Calculations on Sr2Ni4ZnGe3 (P-4m2) with r²SCAN yield an orbital-resolved DOS at E_F for Sr 4d (eV⁻¹ per Sr atom) of 0.48, an orbital-resolved DOS at E_F for Ni 3d (eV⁻¹ per Ni atom) of 0.72, an orbital-resolved DOS at E_F for Zn 3d (eV⁻¹ per Zn atom) of 0.013, an orbital-resolved DOS at E_F for Ge 4s (eV⁻¹ per Ge atom) of 0.041 and an orbital-resolved DOS at E_F for Ge 4p (eV⁻¹ per Ge atom) of 0.64.
Calculations on CuZn₂ (Pnma) with r²SCAN yield an orbital-resolved DOS at E_F for Cu 3d (eV⁻¹ per Cu atom) of 0.069 and an orbital-resolved DOS at E_F for Zn 3d (eV⁻¹ per Zn atom) of 0.006.
With r²SCAN, we obtain for Zr₁₂InSn₃ (P4/mmm) an orbital-resolved DOS at E_F for Zr 4d (eV⁻¹ per Zr atom) of 0.86, an orbital-resolved DOS at E_F for In 5s (eV⁻¹ per In atom) of 0.017, an orbital-resolved DOS at E_F for In 5p (eV⁻¹ per In atom) of 0.35, an orbital-resolved DOS at E_F for Sn 5s (eV⁻¹ per Sn atom) of 0.014 and an orbital-resolved DOS at E_F for Sn 5p (eV⁻¹ per Sn atom) of 0.34.
Calculations on YNi₃Ga₂ (Cmmm) with r²SCAN yield an orbital-resolved DOS at E_F for Y 4d (eV⁻¹ per Y atom) of 0.66, an orbital-resolved DOS at E_F for Ni 3d (eV⁻¹ per Ni atom) of 0.77, an orbital-resolved DOS at E_F for Ga 4s (eV⁻¹ per Ga atom) of 0.037 and an orbital-resolved DOS at E_F for Ga 4p (eV⁻¹ per Ga atom) of 0.47.
With r²SCAN, we obtain for LuMo₆Se₈ Chevrel phase an orbital-resolved DOS at E_F for Lu 5d (eV⁻¹ per Lu atom) of 0.18, an orbital-resolved DOS at E_F for Lu 4f (eV⁻¹ per Lu atom) of 0.001, an orbital-resolved DOS at E_F for Mo 4d (eV⁻¹ per Mo atom) of 0.80 and an orbital-resolved DOS at E_F for Se 4p (eV⁻¹ per Se atom) of 0.25.
With r²SCAN, we obtain for Mg6RhAg (I4/mmm) an orbital-resolved DOS at E_F for Rh 4d (eV⁻¹ per Rh atom) of 0.43 and an orbital-resolved DOS at E_F for Ag 4d (eV⁻¹ per Ag atom) of 0.035.
With r²SCAN, we obtain for BaPdInGa (R3m) an orbital-resolved DOS at E_F for Ba 5d (eV⁻¹ per Ba atom) of 0.88, an orbital-resolved DOS at E_F for Pd 4d (eV⁻¹ per Pd atom) of 0.36, an orbital-resolved DOS at E_F for In 5s (eV⁻¹ per In atom) of 0.035, an orbital-resolved DOS at E_F for In 5p (eV⁻¹ per In atom) of 0.65, an orbital-resolved DOS at E_F for Ga 4s (eV⁻¹ per Ga atom) of 0.087 and an orbital-resolved DOS at E_F for Ga 4p (eV⁻¹ per Ga atom) of 0.85.
Calculations on Ba₂AuP₂ (C2/m) with r²SCAN+rVV10 yield an orbital-resolved DOS at E_F for Ba 5d (eV⁻¹ per Ba atom) of 0.049, an orbital-resolved DOS at E_F for Au 5d (eV⁻¹ per Au atom) of 0.008 and an orbital-resolved DOS at E_F for P 3p (eV⁻¹ per P atom) of 0.015.
With r²SCAN, we obtain for Ti₆AuGa₅ (Immm) an orbital-resolved DOS at E_F for Ti 3d (eV⁻¹ per Ti atom) of 0.72, an orbital-resolved DOS at E_F for Au 5d (eV⁻¹ per Au atom) of 0.11, an orbital-resolved DOS at E_F for Ga 4s (eV⁻¹ per Ga atom) of 0.012 and an orbital-resolved DOS at E_F for Ga 4p (eV⁻¹ per Ga atom) of 0.14.
With r²SCAN, we obtain for Li₄Cd (C2/m) an orbital-resolved DOS at E_F for Cd 4d (eV⁻¹ per Cd atom) of 0.005.
With r²SCAN, we obtain for CaRhPd2In4 (R-3m) an orbital-resolved DOS at E_F for Ca 3d (eV⁻¹ per Ca atom) of 0.32, an orbital-resolved DOS at E_F for Rh 4d (eV⁻¹ per Rh atom) of 0.67, an orbital-resolved DOS at E_F for Pd 4d (eV⁻¹ per Pd atom) of 0.23, an orbital-resolved DOS at E_F for In 5s (eV⁻¹ per In atom) of 0.065 and an orbital-resolved DOS at E_F for In 5p (eV⁻¹ per In atom) of 0.35.
Calculations on Zr₃InN (Pmmm) with r²SCAN yield an orbital-resolved DOS at E_F for Zr 4d (eV⁻¹ per Zr atom) of 0.90, an orbital-resolved DOS at E_F for In 5s (eV⁻¹ per In atom) of 0.015, an orbital-resolved DOS at E_F for In 5p (eV⁻¹ per In atom) of 0.21 and an orbital-resolved DOS at E_F for N 2p (eV⁻¹ per N atom) of 0.055.